First-principles data

amorphous Si3N4 with 4.3 NH2 and 4.3 NH per 100 Å² of surface, PH3 adsorbed, 1.16 nm² cell, gas at 10 Pa by transition-state theory on rev-vdW-DF2//r2SCAN+rVV10 (remark: not checked against measurements; one patch of a glass that a learned potential made; the slab has a lower form) -> log10 θ_mol,eq (fractional, non-reactive) at 250 °C -8.4
clean Ru(0001) surface, bis(diethylamino)silane adsorbed on a full inhibitor layer of (dimethylamino)trimethylsilane (bound by SiMe3(NMe2) → SiC5H14N* + ½ H2; 1.9 per nm²), 1.57 nm² cell, gas at 10 Pa by transition-state theory on optB88-vdW//r2SCAN+rVV10 (remark: not checked against measurements; it binds more strongly between the inhibitors; with estimated vibrations) -> log10 θ_mol,eq (fractional, non-reactive) at 250 °C -9.0
clean W(110) surface, H2 adsorbed on a full inhibitor layer of butylphosphonic acid (bound by BuPO3H2 → PC4H10O3* + ½ H2; 5.4 per nm²), 1.48 nm² cell, gas at 10 Pa by transition-state theory on optB88-vdW//r2SCAN+rVV10 (remark: r2SCAN+rVV10 missed its lab check on layers' densities and losses) -> log10 θ_mol,eq (fractional, non-reactive) at 250 °C -12.0
amorphous SiO2 with 4.1 OH/nm², bis(cyclopentadienyl)ruthenium adsorbed on a full inhibitor layer of trimethoxy(propyl)silane (bound by Si(nPr)(OMe)3 + H* → SiC5H13O2* + CH4O; 2.8 per nm²), 1.45 nm² cell, gas at 10 Pa by transition-state theory on ωB97M-V//r2SCAN+rVV10 (remark: not checked against measurements; one patch of a glass that a learned potential made; the slab has a lower form; with estimated vibrations) -> log10 θ_mol,eq (fractional, non-reactive) at 250 °C -7.7
amorphous Al2O3 with 7.2 OH/nm², Mo(CO)6 adsorbed on a full inhibitor layer of 1,3-dimethylimidazol-2-ylidene (bound by IMe → IMe*; 0.9 per nm²), 1.11 nm² cell, gas at 10 Pa by transition-state theory on optB88-vdW//r2SCAN+rVV10 (remark: not checked against measurements; one patch of a glass that a learned potential made; the slab has a lower form; with estimated vibrations) -> log10 θ_mol,eq (fractional, non-reactive) at 250 °C -3.7